Simulation summary

Compound, Space group, Case, Functional, EA [eV]
(101) NaGaTe₂ surface, I4/mcm, 10.4 Å thick film, DFT-r2SCAN, 3.97
(112̄0) Li₂TaNbO₆ surface, R3̄, 5.2 Å thick film, PBE0@PBE, 2.43
(110) CsCl-type caesium hydride surface, -, 8.2 Å thick film, HSEsol, 0.76
(100) Cs₂SnBrCl₅ surface, I4mm, 14.8 Å thick film, DFT-HSE06, 4.28